At the RPBE ΔSCF on r2SCAN+rVV10 geometries level, a surface Ru atom (bonded to 6 Al and 4 Ru, and to C and Al of the adsorbate; 0.2 Å above the adsorbate-free surface's top heavy atom) beside intact adsorbed AlMe2(OiPr) on clean (110)-oriented RuAl surface (surface concentration Γ = 1.00 nm⁻²) (remark: its lab check passed, but had no case like this; at best metastable, as a reacted form is lower) shows a binding energy offset of the ruthenium 3d5/2 photoemission peak from the substrate's own peak of 0.18 eV.